At the r²SCAN level, a (101̄0)-oriented hexagonal MgLaPd surface (P6̄2m, no. 189) (19.8 Å thin film) shows an average DOS within approximately ±0.2 eV of the Fermi level of 0.798 states/eV per atom.